{"formula": "bare Mo(110)", "case": "surface Mo atom (bonded to 10 Mo, and to N of the adsorbate; 0.2 Å above the adsorbate-free surface's top heavy atom; one of 3 alike) beside intact adsorbed Zr(NMe2)4, coverage 0.89 per nm²", "xc": "r²SCAN ΔSCF on r²SCAN+rVV10 geometries", "remark": "its lab check passed, but had no case like this", "EB(Mo 3d5/2) (EF = 0, calibrated to one experimental line) [eV]": 227.82, "Mo 3d5/2 core-level shift with respect to the substrate line [eV]": -0.08, "Mo 3d5/2 CLS in the initial-state approximation, relative to the substrate peak [eV]": 0.03, "final-state term of ΔEB(Mo 3d5/2) relative to the substrate peak [eV]": -0.11}